DFT results

[LDA] B2PSb (space group R3m), +2% uniaxial strain along [11-20]: elastic strain energy = 4.760 meV/atom, uniaxial stress (tension positive) = 5.215 GPa
[r2SCAN] InAl₂BN₄ (space group P4̄2m, #111), (001) in-plane biaxial strain of +1%: elastic strain energy = 2.054 meV/atom, ⟨σ_∥⟩ (tension positive) = 3.331 GPa
[GFN1-xTB (tight binding)] ordered Sn₀.₂₅Ge₀.₇₅ (space group R3̄m, #166), +2% [112̄0] uniaxial strain: elastic strain energy = 2.151 meV/atom, uniaxial stress (tension positive) = 1.223 GPa
[PET-OMAD-S (machine-learned potential)] In₄P₂AsSb (space group P3m1, #156), (0001) biaxial strain, ε_∥ = -3%, ε_⊥ = 0: elastic strain energy = 21.21 meV/atom, ⟨σ_∥⟩ (tension positive) = -4.307 GPa
[PBEsol] Li₃PTeSe₃ (space group Cm, #8), (100) biaxial strain, ε_∥ = +1.5%, ε_⊥ = 0: elastic strain energy = 2.004 meV/atom, ⟨σ_∥⟩ (tension positive) = 0.874 GPa
[r2SCAN] Mg2CdZnO4 (space group I-42m), +0.8% biaxial strain in the (001) plane: elastic strain energy = 0.408 meV/atom, ⟨σ_∥⟩ (tension positive) = 0.628 GPa
[r2SCAN] beta-Mg₂Si, (111) in-plane biaxial strain of -2%: elastic strain energy = 7.893 meV/atom, ⟨σ_∥⟩ (tension positive) = -3.105 GPa
[PET-OMat-S (machine-learned potential)] CrSi₂ (chromium silicide) (space group Fddd, #70), (001) in-plane biaxial strain of +1%: elastic strain energy = 2.097 meV/atom, ⟨σ_∥⟩ (tension positive) = 2.777 GPa
[PET-OMat-S (machine-learned potential)] Co₄Ga₃Ge (cobalt gallium germanide) (space group P4/mmm, #123), -0.5% [110] uniaxial strain: elastic strain energy = 0.127 meV/atom, uniaxial stress (tension positive) = -0.648 GPa
[LDA] ordered Sc₀.₅Ga₀.₅N (space group P3m1, #156), -4.5% [11̄00] uniaxial strain: elastic strain energy = 14.58 meV/atom, uniaxial stress (tension positive) = -8.041 GPa
[HSE06] La-Cu-Ni compound La₆Cu₃Ni (space group Amm2, #38), uniaxial strain ∥ [010]: +1%, transverse dimensions constant: elastic strain energy = 0.547 meV/atom, uniaxial stress (tension positive) = 0.673 GPa
[optB88-vdW] GaAlNP (space group P3m1), -1.5% uniaxial strain along [11-20]: elastic strain energy = 1.674 meV/atom, uniaxial stress (tension positive) = -2.392 GPa